Simulation summary

ScSn2 (I41/amd), r2SCAN-relaxed structure by DFT-PBEsol => average Fermi velocity 5.93 ×10⁵ m/s
elementary step BHF* + * → BF* + H* on Mo(111) by harmonic transition-state theory on RPBE//rev-vdW-DF2 => log10 k_f(200 °C) in s⁻¹ 12.5, log10 k_f(300 °C) in s⁻¹ 12.6, log10 k_f(400 °C) in s⁻¹ 12.8, log10 of the site-normalized backward rate constant in s⁻¹ at unit coverages, 300 °C 9.0
adsorbed layer of atomic iodine on MoSi2(110) (tetragonal phase, Mo/Si-terminated), A = 1.25 nm² by harmonic free energies on r2SCAN+rVV10//rev-vdW-DF2 (remark: not checked against measurements; rough, and ignores reactions) => equilibrium coverage at 200 °C and 10 Pa I2 5.6 per nm², equilibrium coverage at 300 °C and 10 Pa I2 5.6 per nm², equilibrium coverage at 400 °C and 10 Pa I2 5.6 per nm²
bare amorphous InGaZnO4 substrate, O atom (in ClMoO2; bonded to Mo) of reacted MoO2Cl2 (split into ClMoO2 (on Ga and O) and Cl (on Zn)), coverage = 0.86/nm2 by r2SCAN ΔSCF on r2SCAN+rVV10 geometries (remark: not checked against measurements; one small patch, and a learned potential made the glass; other products may be lower; less sure, as electrons probably drifted into a level that the hole pulls down) => O 1s binding energy shift relative to O bonded to Mo in gas-phase MoO2Cl2 -0.65 eV, electronic relaxation part of the oxygen 1s XPS shift, referenced to O attached to Mo in MoO2Cl2 vapour -1.31 eV
clean (0001) facet of Ru, (1,3-cyclohexadiene)(p-cymene)ruthenium adsorbed, supercell area of 1.01 nm² by transition-state theory on rev-vdW-DF2//r2SCAN+rVV10 (remark: this method missed its lab check on desorption; crowded by its periodic images; the adsorbed molecule has a nearly broken bond) => Arrhenius activation energy E_a,des for desorption of the intact molecule, T = 250 °C 2.82 eV, log10 k_des (k_des in s⁻¹) for desorption of the intact molecule at 150 °C -14.3, log10 k_des (k_des in s⁻¹) for desorption of the intact molecule at 250 °C -7.9, log10 k_des (k_des in s⁻¹) for desorption of the intact molecule at 350 °C -3.5, log10 k_des (k_des in s⁻¹) for desorption of the intact molecule at 450 °C -0.4
amorphous In-Ga-Zn oxide (In:Ga:Zn = 3:1:2), O atom (bonded to 2 In and 1 Zn; to 3 In and 1 Zn without the defect; 3.42 Å from the defect) at interstitial H (charge -1; as a hydroxyl; nearest metals Ga at 2.5 Å, In at 2.8 Å, Zn at 2.8 Å, Zn at 3.2 Å and Ga at 3.3 Å) by DFT-r2SCAN (remark: not checked against measurements; a learned potential made the glass; it may ionize in a larger cell; metals trap two of the electrons, and in HSE06 such forms are almost never as stable as charge +1; without the cell's charged background, about 0.2 eV higher per unit of positive charge; with the core hole its sign may differ) => ΔE_B(O 1s, initial state) with respect to the pristine-film O average -0.88 eV, change in the atom's initial-state O 1s binding energy on introducing the defect -0.18 eV
Ge(110) slab with H atoms on the remaining surface sites, band of the bend of GeH bonded to three Ge (4 modes per cell) at the reacting site before the step H2S(g) → SH* + H* (at two bonded surface atoms (bare Ge and bare Ge)), simulation cell of 1.4 nm² by r2SCAN+rVV10 (remark: not checked against measurements; this method's intensities are noisy on Si and Ge, and weak ones by twofold or more) => per-cell infrared absorption intensity for light polarized normal to the surface 1.2 km/mol
NiAl(110) (clean surface), B atom (in B2H5; bonded to 3 H and B, and to 2 Ni and Al of the surface) of reacted B2H6 (split into B2H5 (on Al and Ni) and H (on Ni)), coverage = 1.08/nm2 by PBEsol ΔSCF on r2SCAN+rVV10 geometries (remark: not checked against measurements; other products may be lower) => ΔBE(B 1s) vs. B bonded to 4 H and B in B2H6(g) after adding Φ of the adsorbate-free surface -2.78 eV
amorphous TiO2 with 4.1 OH per nm², reaction O-H* + Ti(NMe2)4 → O-Ti(NMe2)3* + HNMe2 (Ti(NMe2)4 = tetrakis(dimethylamido)titanium) at a full inhibitor layer of acetic acid (bound by AcOH + OH* → C2H3O2* + H2O; 4.1 per nm²), less one molecule per cell,, 1.46 nm² cell by HSE06-D3(BJ)//r2SCAN+rVV10 (remark: not checked against measurements; one patch of a glass that a learned potential made) => reaction energy with the products still adsorbed, referenced to the separated reactants -2.31 eV, ΔE_rxn (separated reactants → separated products) -1.85 eV
cyclo[C(CH2CH3)CH2CH2CH2CH] adsorbed on Rh(111) by detailed balance with unit sticking on r2SCAN+rVV10//rev-vdW-DF2 (remark: the same calculation in rev-vdW-DF2 missed its lab check on binding energies; the slab's lower magnetic state isn't used) => log₁₀ of the desorption rate coefficient in s⁻¹ at 200 °C -1.6, log₁₀ of the desorption rate coefficient in s⁻¹ at 300 °C 1.8, log₁₀ of the desorption rate coefficient in s⁻¹ at 400 °C 4.2
Ta2C (P-3m1), H trapped at a vacancy of C, H next to 6 Ta by DFT-r2SCAN (remark: rough, from a coarse k-mesh) => defect relaxation volume -1.9 Å^3
HfO2 in the centrosymmetric, antipolar orthorhombic Pbca structure, lattice-matched to the polar phase's (101) plane under +2% biaxial strain, in its own preferred orientation by energy by DFT-PBEsol (remark: not checked against measurements) => film energy relative to the polar orthorhombic phase (Pca2_1) film -9.1 meV per formula unit
Hf(NMe2)4 adsorbed on hydroxylated wurtzite ZnO(10-10), with 3.0 terminal OH, 3.0 bridging OH and 3.0 H2O per nm², associative (non-dissociative) adsorption at 0.75 nm⁻² by r2SCAN+rVV10 (remark: at best metastable, as a reacted form is lower in r2SCAN+rVV10) => Bader net charge on the adsorbed molecule or its fragments 0.08 e, adsorption-induced change in vacuum level, ΔE_vac 0.12 eV
gas-phase reaction SiCl3(NiPr2) → SiHCl3 + iPrN=CMe2 by transition-state theory on r2SCAN-D4//PBE0-D3(BJ) (remark: not checked against measurements) => log10 of the first-order rate coefficient at the high-pressure limit, in s⁻¹, at 200 °C -15.2, log10 of the first-order rate coefficient at the high-pressure limit, in s⁻¹, at 300 °C -10.2, log10 of the first-order rate coefficient at the high-pressure limit, in s⁻¹, at 400 °C -6.7
freestanding (001)-oriented ZrO2 thin film 3 cation layers thick, cut from the ferroelectric orthorhombic Pca2_1 phase, polar c axis, OH⁻ groups added to the positive face and H⁺ ions to the negative face, 1 of each per 27 Å² surface cell by r2SCAN+rVV10 (remark: not checked against measurements) => layer-averaged bond length for cation layer 1 (layer 1 at the positive polar face) 2.092 angstrom, layer-averaged bond length for cation layer 2 (layer 1 at the positive polar face) 2.147 angstrom, layer-averaged bond length for cation layer 3 (layer 1 at the positive polar face) 2.111 angstrom
ferroelectric orthorhombic phase of HfO2 with 75% Zr on cation sites, the dopants filling neighbouring cation layers perpendicular to [100] one after another, no external stress, supercell composition Zr24Hf8O64 by DFT-PBEsol (remark: not checked against measurements) => B_H 212 GPa, Hill-averaged shear modulus 107 GPa
surface reaction N(CH3)2_ads → CH3NCH2_ads + H_ads on Al3Sc(111), Al/Sc termination by rev-vdW-DF2 (remark: this method missed its lab check) => forward activation barrier from the adsorbed reactant 0.77 eV
Si(111), with one H on each top Si atom, then modified (added H: 3.5 per nm²), recoil ejection of SiH2 from the surface, SiH2 recoiling as a unit along the outward normal, bound to the surface by 2 Si–Si bonds, its Si initially 0.94 Å below the uppermost atom, 1.15 nm² supercell at 0 K by HSE06 on r2SCAN geometries (remark: the same calculation in r2SCAN missed its lab check on differences between elements' cohesive energies) => ΔE for removal of neutral SiH2 to infinity (all atoms frozen) 4.93 eV
Si-Cl hydrolysis of SiH2(SiH3)-Cl by H2O (halogen-etched Si cluster model, aqueous), associative reaction in pure water with 3 more waters included explicitly by PBE0-D3(BJ)/SMD//B3LYP-D4 (remark: this method missed its lab check; no saddle was found, so a constrained structure stands in for it) => ΔG‡(TS1) vs. separated reactants (Si–O formation, 25 °C) 24.4 kJ mol⁻¹
isolated neutral Ni–Kr diatomic system, lowest-energy spin-unrestricted solution found by scalar-relativistic LDA (remark: unlike r2SCAN's) => net number of unpaired spins at a separation of 2.2 Å 0.00
wurtzite InN (P63mc), H on N's site by DFT-HSE06 => nearest-neighbour H–In distance, charge state +2 2.25 angstrom, H dopant offset from the lattice site at q = +2 0.09 angstrom
interstitial O in a stack of monoclinic HfO2(010) between Pt(111) electrodes, 1.9 Å from the electrode's outer plane at interface 1, 9.4×10¹³ per cm² by DFT-r2SCAN (remark: one site in one model) => number of electrons donated to the metal gate by the defect, Bader partitioning -0.90, shortest bond distance from the O atom, to a neighboring Pt 2 angstrom, oxygen Bader charge -1.17 e
solid Sn(tBu)2(S2CNMe2)Cl, molecular crystal, space group P21/c, 4 formula units per primitive cell, an ordered model of a disordered crystal by rev-vdW-DF2 => mass density 1.609 g/cm³, unit-cell length along the unique axis 15.650 angstrom
Si–N bond scission by N(CH3)4⁺/OH⁻ in water for the Si(NH2)3-NHSiH3 cluster model of silicon nitride, associative mechanism, 3 additional explicit waters, preformed etchant complex at 1 mol/L by ωB97M-V/C-PCM//B3LYP-D4 (remark: this method missed its lab check) => Gibbs energy change ΔG for forming the prereaction complex from the separated reactants at 25 °C 29.7 kJ mol⁻¹, ΔG‡(TS1) vs. separated reactants (Si–O formation, 25 °C) 74.9 kJ mol⁻¹, ΔG for forming the first intermediate, an adduct, from the separate reactants at 25 °C 39.0 kJ mol⁻¹, Gibbs energy ΔG of transition state 2 (transfer of hydrogen) relative to the infinitely separated reactants at 25 °C 35.5 kJ mol⁻¹, ΔG(IM2) relative to isolated reactants (adduct, T = 25 °C) 26.9 kJ mol⁻¹, Gibbs energy ΔG at 25 °C of the third intermediate (an adduct) referenced to infinitely separated reactants 81.2 kJ mol⁻¹